{"formula": "AuKPo", "sg": "#119", "xc": "r2SCAN+rVV10", "energy of formation [eV per atom]": -0.45}